Computed values

Calculations on Fe1 Mn1 Ru4 Ti2 (space group I4/mmm, No. 139) with HSE06 yield a volume of 13.8 Å³/atom.